We ran r2SCAN on BaRh3Si2 in Imma, #74 and found that its average partial charge on barium by Bader partitioning is 1.22 e, its average partial charge on rhodium by Bader partitioning is -0.76 e and its average partial charge on silicon by Bader partitioning is 0.53 e. When C2Ca2Ir in P-3m1, #164 is calculated with r2SCAN, the average partial charge on calcium by Bader partitioning is 1.40 e, the average partial charge on iridium by Bader partitioning is -1.03 e and the average partial charge on carbon by Bader partitioning is -0.88 e.